Calculated properties

| formula | symmetry | observed | method | result |
|---|---|---|---|---|
| LiInS2 | Pna21 | refractive index = 2.0319 (single crystal, at 10000 nm, least principal value, as-grown), refractive index = 2.4208 (single crystal, at 425 nm, greatest principal value, as-grown) | r2SCAN meta-GGA | refractive index n_a (E ∥ a) 2.149; refractive index n_b (E ∥ b) 2.114; n (E ∥ c) 2.156 |
| monoclinic CdMgO2 | Cm, No. 8 | - | r2SCAN meta-GGA | refractive index n for polarisation along θ = 56° from z, φ = 0° from x 1.973; refractive index n for polarisation along θ = 34° from z, φ = 180° from x 1.984; refractive index n_b (E ∥ b) 1.984 |
| rhombohedral GeP2Se6 | R3, No. 146 | - | r²SCAN and r²SCAN+rVV10 | ordinary refractive index 3.355; n (E ∥ c) 2.633 |
| tetragonal Li2NbO6Ta | P4mm, No. 99 | - | r2SCAN meta-GGA | ordinary refractive index 2.077; n (E ∥ c) 1.978 |
| orthorhombic Ba2HfS5Zn | Cmc2_1, No. 36 | - | r²SCAN and r²SCAN+rVV10 | refractive index n_a (E ∥ a) 2.505; refractive index n_b (E ∥ b) 2.379; n (E ∥ c) 2.275 |
| monoclinic Br4NbOTl | C2, No. 5 | - | r2SCAN meta-GGA | refractive index n for polarisation along θ = 71° from z, φ = 0° from x 2.152; refractive index n_b (E ∥ b) 2.188; refractive index n for polarisation along θ = 19° from z, φ = 180° from x 2.496 |
| tetragonal Au2CaF12 | P-4m2, No. 115 | - | r2SCAN meta-GGA | ordinary refractive index 1.599; n (E ∥ c) 1.594 |
| orthorhombic Bi2MgSr2 | Cmc2_1, No. 36 | - | r²SCAN and r²SCAN+rVV10 | refractive index n_a (E ∥ a) 3.181; refractive index n_b (E ∥ b) 3.136; n (E ∥ c) 3.141 |
| monoclinic GeO6Ta2 | Cc, No. 9 | - | r2SCAN meta-GGA | refractive index n for polarisation along θ = 46° from z, φ = 180° from x 2.244; refractive index n_b (E ∥ b) 2.264; refractive index n for polarisation along θ = 44° from z, φ = 0° from x 2.374 |
| orthorhombic C2H6N4O4PRb | Fdd2, No. 43 | - | r2SCAN meta-GGA | refractive index n_a (E ∥ a) 1.591; refractive index n_b (E ∥ b) 1.657; n (E ∥ c) 1.537 |
| monoclinic BaO9TeW2 | P2_1, No. 4 | - | r2SCAN meta-GGA | refractive index n for polarisation along θ = 18° from z, φ = 180° from x 1.983; refractive index n for polarisation along θ = 72° from z, φ = 0° from x 2.038; refractive index n_b (E ∥ b) 2.097 |
| orthorhombic N2OTiZn2 | Cmc2_1, No. 36 | - | r2SCAN meta-GGA | refractive index n_a (E ∥ a) 2.599; refractive index n_b (E ∥ b) 2.339; n (E ∥ c) 2.318 |
| orthorhombic CaP2SrZn | Cmc2_1, No. 36 | - | r2SCAN meta-GGA | refractive index n_a (E ∥ a) 2.945; refractive index n_b (E ∥ b) 2.800; n (E ∥ c) 2.823 |
| hexagonal monocalcium aluminate | - | CaAl2O4 (P21/c): refractive index = 1.643 (at 589 nm) | r2SCAN meta-GGA | ordinary refractive index 1.671; n (E ∥ c) 1.656 |
| orthorhombic Bi2F2OS | Pmc2_1, No. 26 | - | r2SCAN meta-GGA | refractive index n_a (E ∥ a) 2.589; refractive index n_b (E ∥ b) 2.227; n (E ∥ c) 2.449 |
| rhombohedral CdN3O6Tl | R3, No. 146 | - | r2SCAN meta-GGA | ordinary refractive index 1.812; n (E ∥ c) 1.817 |
| monoclinic tellurium dioxide | C2, No. 5 | TeO2 (paratellurite, P41212): refractive index = 2.1955 (at 1152 nm, in the basal plane, 298 K) | r2SCAN meta-GGA | refractive index n_b (E ∥ b) 1.939; refractive index n for polarisation along θ = 55° from z, φ = 180° from x 2.091; refractive index n for polarisation along θ = 35° from z, φ = 0° from x 2.312 |
| tetragonal Be2GeP4Si | I-4, No. 82 | - | r2SCAN meta-GGA | ordinary refractive index 3.022; n (E ∥ c) 3.029 |
| Cd4ZnS5 | R3m | - | r2SCAN meta-GGA | ordinary refractive index 2.341; n (E ∥ c) 2.358 |
| rhombohedral P2Se6Zr | R3, No. 146 | - | r2SCAN meta-GGA | ordinary refractive index 2.908; n (E ∥ c) 2.341 |
| CoPS | Pca21 | - | r2SCAN meta-GGA | refractive index n_a (E ∥ a) 4.087; refractive index n_b (E ∥ b) 4.070; n (E ∥ c) 4.098 |
| Bi2O3 | P63mc | Bi2O3 (P21/c): refractive index = 2.48 (at 580 nm); Bi2O3 (monoclinic, P21/c): refractive index = 2.45 (at 589 nm, only one index listed) | r2SCAN meta-GGA | ordinary refractive index 2.671; n (E ∥ c) 2.650 |
| tetragonal yttrium molybdate | P-42_1m, No. 113 | refractive index = 2.043 (tetragonal, at 533 nm, along c), refractive index = 2.013 (tetragonal, at 667 nm, along c) | r2SCAN meta-GGA | ordinary refractive index 1.780; n (E ∥ c) 1.827 |
| orthorhombic Cu3S2Se2Ta | Cmm2, No. 35 | - | r2SCAN meta-GGA | refractive index n_a (E ∥ a) 2.512; refractive index n_b (E ∥ b) 2.485; n (E ∥ c) 2.484 |
| orthorhombic bismuth indate | Pna2_1, No. 33 | - | r2SCAN meta-GGA | refractive index n_a (E ∥ a) 2.343; refractive index n_b (E ∥ b) 2.373; n (E ∥ c) 2.280 |
| monoclinic LuO4Y | Cm, No. 8 | - | r2SCAN meta-GGA | refractive index n_b (E ∥ b) 1.925; refractive index n for polarisation along θ = 27° from z, φ = 0° from x 1.933; refractive index n for polarisation along θ = 63° from z, φ = 180° from x 2.078 |
| rhombohedral Ag3SSe3Ta | R3m, No. 160 | - | r²SCAN and r²SCAN+rVV10 | ordinary refractive index 2.237; n (E ∥ c) 2.265 |
| rhombohedral thallium(I) iodate | R3m, No. 160 | TlIO3 (phase not stated): refractive index = 2.04 (at 532 nm, in the basal plane, 298 K), refractive index = 1.87 (at 532 nm, along c, 298 K) | r2SCAN meta-GGA | ordinary refractive index 2.120; n (E ∥ c) 1.960 |
| orthorhombic NbRh2Sb2Y | Pmn2_1, No. 31 | - | r2SCAN meta-GGA | refractive index n_a (E ∥ a) 4.089; refractive index n_b (E ∥ b) 4.073; n (E ∥ c) 4.109 |
| monocarboaluminate (Ca4Al2(CO3)(OH)12·5H2O) | - | - | r2SCAN meta-GGA | refractive index n for polarisation along θ = 65° from z, φ = 101° from x 1.560; refractive index n for polarisation along θ = 29° from z, φ = −48° from x 1.589; refractive index n for polarisation along θ = 77° from z, φ = −163° from x 1.592 |
| Mg5Te4S | P3m1 | - | r²SCAN and r²SCAN+rVV10 | ordinary refractive index 2.183; n (E ∥ c) 2.206 |
| tetragonal Ga2GeS | I-42d, No. 122 | - | r2SCAN meta-GGA | ordinary refractive index 3.278; n (E ∥ c) 3.436 |